Simulation summary

orthorhombic BaSrZr2O6 in Amm2 | PBEsol (remark: doubtful) | hole mass (harmonic mean over directions) 1.248 m_e
cadmium dichloride, 2D form | PBEsol | calculated smallest direct gap 3.792 eV
WPI in P-6m2 | LDA | volume 20 Å³/atom
SnPbGeSi3N8 in Pm | PBE | mean electron effective mass 0.35 m_e